zirconium tungsten oxide (ZrW2O8) (C2/c)
functional: r²SCAN
ρ: 6.84 g/cm3
ΔE vs. competing phases: 30 meV atom⁻¹
cohesive energy: 6.70 eV per atom
measured: ZrW2O8 (cubic, ordered, P213): density = 5.0345 g/cm³ (0.3 K)

cadmium zinc telluride (CdZnTe2) (I-42d)
functional: r²SCAN
ρ: 5.64 g/cm3
ΔE vs. competing phases: 4 meV atom⁻¹
cohesive energy: 2.33 eV per atom

niobium vanadium oxide (NbVO4) (C2/m)
functional: r2SCAN+U
ρ: 4.49 g/cm3
ΔE vs. competing phases: -39 meV atom⁻¹

Li2PbMgO4 (Pmn21)
functional: r²SCAN
ρ: 5.23 g/cm3
ΔE vs. competing phases: 47 meV atom⁻¹
cohesive energy: 4.25 eV per atom

TiMnCaSrO6 (Pma2)
functional: r2SCAN+U
ρ: 4.86 g/cm3
ΔE vs. competing phases: 30 meV atom⁻¹

holmium iron carbide (HoFeC2) (Amm2)
functional: r²SCAN
ρ: 8.39 g/cm3
ΔE vs. competing phases: 26 meV atom⁻¹
DOS at the Fermi level: 0.37 per eV per atom

calcium platinum oxide (Ca2PtO4) (I4/mmm)
functional: r²SCAN
ρ: 6.22 g/cm3
ΔE vs. competing phases: 204 meV atom⁻¹
cohesive energy: 5.04 eV per atom
DOS at the Fermi level: 0.21 per eV per atom

MnAl3 intermetallic (P63/mmc)
functional: r²SCAN
ρ: 3.67 g/cm3
ΔE vs. competing phases: 136 meV atom⁻¹
cohesive energy: 3.59 eV per atom
DOS at the Fermi level: 0.32 per eV per atom
measured: MnAl3 (phase not stated): density = 3.896 g/cm³ (X-ray)